Computed values

Q: What does DD-r²SCAN give for an interstitial B atom (B_i) in monoclinic HfO2 in P21/c (net spin 1 μB at charge +2 and 0 μB at charge +1, in a metastable form at charge +2) (remark: one charge is never the lowest (negative U); such values missed their lab check)?
A: The relaxation energy (charge +2, from the geometry of charge +1) is 1.47 eV, the Huang Rhys factor (charge +2, from the geometry of charge +1) is 36, the effective phonon energy (charge +2, along the +2/+1 configuration coordinate) is 36 meV, the relaxation energy (charge +1, from the geometry of charge +2) is 1.46 eV, the Huang Rhys factor (charge +1, from the geometry of charge +2) is 35 and the effective phonon energy (charge +1, along the +2/+1 configuration coordinate) is 38 meV.

Q: What does DFT-r2SCAN give for W on Si's site in 4H-SiC in P63mc (on the quasi-cubic site of Si, net spin 1 μB at charge +1 and 2 μB at charge 0) (remark: such values missed their lab check)?
A: The relaxation energy (charge +1, from the geometry of charge 0) is 0.31 eV, the Huang Rhys factor (charge +1, from the geometry of charge 0) is 4.3, the effective phonon energy (charge +1, along the +1/0 configuration coordinate) is 61 meV, the relaxation energy (charge 0, from the geometry of charge +1) is 0.30 eV, the Huang Rhys factor (charge 0, from the geometry of charge +1) is 4.2 and the effective phonon energy (charge 0, along the +1/0 configuration coordinate) is 60 meV.

Q: What does DD-r²SCAN give for the vacancy-Sc pair (Va_Ga–Sc_Ga) in GaN (net spin 2 μB at charge -1 and 1 μB at charge -2) (remark: such values missed their lab check)?
A: The relaxation energy (charge -1, from the geometry of charge -2) is 0.61 eV, the Huang Rhys factor (charge -1, from the geometry of charge -2) is 14, the effective phonon energy (charge -1, along the -1/-2 configuration coordinate) is 36 meV, the relaxation energy (charge -2, from the geometry of charge -1) is 0.65 eV, the Huang Rhys factor (charge -2, from the geometry of charge -1) is 15 and the effective phonon energy (charge -2, along the -1/-2 configuration coordinate) is 39 meV.

Task: estimate the DD-r²SCAN result for substitutional Te (Te_Si) in Si (net spin 1 μB at charge +1 and 0 μB at charge 0) (remark: such values missed their lab check).
Answer: relaxation energy (charge +1, from the geometry of charge 0) 0.02 eV, Huang Rhys factor (charge +1, from the geometry of charge 0) 0.43, effective phonon energy (charge +1, along the +1/0 configuration coordinate) 37 meV, relaxation energy (charge 0, from the geometry of charge +1) 0.01 eV, Huang Rhys factor (charge 0, from the geometry of charge +1) 0.42 and effective phonon energy (charge 0, along the +1/0 configuration coordinate) 36 meV

Q: What does DFT-r2SCAN give for a substitutional Te impurity at the O site (Te_O) in monoclinic ZrO2 in P21/c (on the O site with 3 Zr neighbours at a mean 2.09 Å, net spin 0 μB at charge 0 and 1 μB at charge -1) (remark: from an extrapolated curve; such values missed their lab check)?
A: The relaxation energy (charge -1, from the geometry of charge 0) is 0.50 eV and the Huang Rhys factor (charge -1, from the geometry of charge 0) is 11.

Task: estimate the DD-r²SCAN result for the H-C pair (H_i–C_Si) in β-Si3N4 (net spin 0 μB at charge -1 and 1 μB at charge -2) (remark: it has rearranged away from the named sites; one charge is never the lowest (negative U); from an extrapolated curve; such values missed their lab check).
Answer: relaxation energy (charge -2, from the geometry of charge -1) 2.63 eV

Q: What does DD-r²SCAN give for a substitutional Os impurity at the Si site (Os_Si) in quartz (SiO2) in P3221 (net spin 2 μB at charge +2 and 1 μB at charge +1) (remark: the spin is unsure; such values missed their lab check)?
A: The relaxation energy (charge +2, from the geometry of charge +1) is 1.36 eV, the Huang Rhys factor (charge +2, from the geometry of charge +1) is 43, the effective phonon energy (charge +2, along the +2/+1 configuration coordinate) is 25 meV, the relaxation energy (charge +1, from the geometry of charge +2) is 1.47 eV, the Huang Rhys factor (charge +1, from the geometry of charge +2) is 39 and the effective phonon energy (charge +1, along the +2/+1 configuration coordinate) is 32 meV.

Task: estimate the DFT-r2SCAN result for a substitutional Si impurity at the N site (Si_N) in AlN (net spin 1 μB at charge +4 and 2 μB at charge +3) (remark: it has rearranged away from the named sites; one charge is never the lowest (negative U); a lower electronic state was found; an unsure charge correction; such values missed their lab check).
Answer: relaxation energy (charge +4, from the geometry of charge +3) 1.07 eV and relaxation energy (charge +3, from the geometry of charge +4) 1.99 eV